DFT results

compound & system & theory & remark & result \\
\hline
pristine (0001) facet of β-phase Si$_3$N$_4$ & surface Si atom (bonded to 3 N, and to C of the adsorbate; 0.2 Å below the adsorbate-free surface's top heavy atom) beside intact adsorbed GaEt3, surface coverage 0.67 nm⁻² & HSE06 ΔSCF on r2SCAN+rVV10 geometries & its lab check passed, but had no case like this; the surface is metastable, as it has a lower form; partly dissociated, with a bond stretched by over 18%; at best metastable, as a reacted form is lower & Si 2p3/2 core-level binding energy (CLBE, from the surface's pre-adsorption vacuum level, aligned to one measured peak) 106.13 eV; E$_B$(Si 2p3/2) − E$_B$(substrate Si 2p3/2) -0.68 eV \\
α-cristobalite SiO$_2$(101) surface with 4.9 Cl atoms per nm² & surface Si atom (bonded to 3 O, and to O of the adsorbate; 2.4 Å below the adsorbate-free surface's top heavy atom) beside reacted O3 (turned into ClO3 (with Cl from the slab, on Si)), surface coverage 0.61 nm⁻² & HSE06 ΔSCF on r2SCAN+rVV10 geometries & its lab check passed, but had no case like this; other products may be lower & Si 2p3/2 core-level binding energy (CLBE, from the surface's pre-adsorption vacuum level, aligned to one measured peak) 109.03 eV; E$_B$(Si 2p3/2) − E$_B$(substrate Si 2p3/2) -0.04 eV \\
pristine (010) facet of Pnma NiSi (smallest lattice constant b) & surface Si atom (bonded to 4 Ni and Si, and to Pt of the adsorbate; 0.1 Å above the adsorbate-free surface's top heavy atom) beside reacted Pt(MeCp)Me3 (split into C2H6Pt (on Ni and Si), C6H7 (on Ni and Si) and CH3 (on Si)), surface coverage 0.89 nm⁻² & r2SCAN ΔSCF on r2SCAN+rVV10 geometries & its lab check passed, but had no case like this; the thin slab distorts; the surface is metastable, as it has a lower form; other products may be lower & E$_B$(Si 2p3/2) (E$_F$ = 0, calibrated to one experimental line) 98.97 eV; E$_B$(Si 2p3/2) − E$_B$(substrate Si 2p3/2) -0.59 eV; Si 2p3/2 BE shift from the substrate line (initial-state part only) -0.58 eV; relaxation contribution to the Si 2p3/2 chemical shift with respect to the substrate peak -0.01 eV \\
hydroxylated ($\bar{1}$11) surface of monoclinic ZrO$_2$ with 4.5 bridging OH groups per nm² & Si atom (bonded to H and 3 C) of intact adsorbed SiHMe3, surface coverage 0.75 nm⁻² & HSE06 ΔSCF on r2SCAN+rVV10 geometries & its lab check passed, but had no case like this & Si 2p3/2 core-level binding energy (CLBE, from the surface's pre-adsorption vacuum level, aligned to one measured peak) 105.49 eV \\
TiO$_2$(001) (anatase, hydroxylated, terminal OH at 4.7 nm⁻²) & Si atom (in H2ISi; bonded to 2 H and I, and to O of the surface) of reacted SiH2I2 (split into H2ISi (on O) and I (on Ti)), surface coverage 0.78 nm⁻² & HSE06 ΔSCF on r2SCAN+rVV10 geometries & its lab check passed, but had no case like this; the real surface's full reconstruction is left out; other products may be lower & Si 2p3/2 core-level binding energy (CLBE, from the surface's pre-adsorption vacuum level, aligned to one measured peak) 106.84 eV \\
monoclinic HfO$_2$ ($\bar{1}$11) surface after fluorination (18.3 × 10¹⁴ F atoms/cm²) & Si atom (bonded to 3 H and N; Si-N 1.70 Å) of intact adsorbed trisilylamine, surface coverage 0.76 nm⁻² & PBEsol ΔSCF on r2SCAN+rVV10 geometries & its lab check passed, but had no case like this; the surface is metastable, as it has a lower form; a bond of the surface opens & Si 2p3/2 core-level binding energy (CLBE, from the surface's pre-adsorption vacuum level, aligned to one measured peak) 107.11 eV \\
p(2×2) asymmetric-dimer reconstruction of clean Si(100) & surface Si atom (bonded to 3 Si, and to N of the adsorbate; 0.4 Å below the adsorbate-free surface's top heavy atom; one of 2 alike) beside intact adsorbed Zr(NEtMe)4, surface coverage 0.42 nm⁻² & r2SCAN ΔSCF on r2SCAN+rVV10 geometries & its lab check passed, but had no case like this; partly dissociated, with a bond stretched by over 18% & Si 2p3/2 core-level binding energy (CLBE, from the surface's pre-adsorption vacuum level, aligned to one measured peak) 104.68 eV; E$_B$(Si 2p3/2) − E$_B$(substrate Si 2p3/2) 0.44 eV; Si 2p3/2 BE shift from the substrate line (initial-state part only) 0.29 eV; relaxation contribution to the Si 2p3/2 chemical shift with respect to the substrate peak 0.15 eV \\
p(2×2) asymmetric-dimer phase of clean Si$_{0.5}$Ge$_{0.5}$(100) & surface Si atom (bonded to Si and 2 Ge, and to F of the adsorbate; 0.4 Å below the adsorbate-free surface's top heavy atom) beside reacted SF6 (split into F3S (on Ge), F (on Ge) and 2 × F (on Si)), surface coverage 0.82 nm⁻² & PBEsol ΔSCF on r2SCAN+rVV10 geometries & its lab check passed, but had no case like this; one random arrangement of the alloy; other products may be lower & Si 2p3/2 core-level binding energy (CLBE, from the surface's pre-adsorption vacuum level, aligned to one measured peak) 105.34 eV; E$_B$(Si 2p3/2) − E$_B$(substrate Si 2p3/2) 1.05 eV \\
clean (001)-oriented C54 TiSi$_2$ surface & surface Si atom (bonded to 2 Si and 4 Ti, and to Ti of the adsorbate; 0.1 Å below the adsorbate-free surface's top heavy atom) beside reacted Ti(NEtMe)4 (split into C9H24N3Ti (on Si and Ti) and C3H8N (on Ti)), surface coverage 0.64 nm⁻² & r2SCAN ΔSCF on r2SCAN+rVV10 geometries & its lab check passed, but had no case like this; the thin slab distorts; the surface is metastable, as it has a lower form; other products may be lower & E$_B$(Si 2p3/2) (E$_F$ = 0, calibrated to one experimental line) 98.93 eV; E$_B$(Si 2p3/2) − E$_B$(substrate Si 2p3/2) -0.04 eV; Si 2p3/2 BE shift from the substrate line (initial-state part only) 0.04 eV; relaxation contribution to the Si 2p3/2 chemical shift with respect to the substrate peak -0.08 eV \\